{"formula": "Al self-adatom on Al(111)", "xc": "r2SCAN+rVV10", "distance to the nearest Al atom (at the easiest hop's saddle) [Å]": 2.61, "height above the clean surface's outermost atom (at the easiest hop's saddle) [Å]": 1.98, "magnitude of its Hirshfeld spin moment (at the easiest hop's saddle) [μB]": 0.00}
{"formula": "isolated aluminum adatom on a two-layer pseudomorphic aluminum film on the (0001) surface of ruthenium", "xc": "r2SCAN+rVV10", "remark": "the adatom is metastable, as it's lower once it enters or rearranges the surface; the added element's arrangement is assumed", "distance to the nearest Al atom (at its lowest site) [Å]": 2.71, "height above the clean surface's outermost atom (at its lowest site) [Å]": 2.17, "magnitude of its Hirshfeld spin moment (at its lowest site) [μB]": 0.00}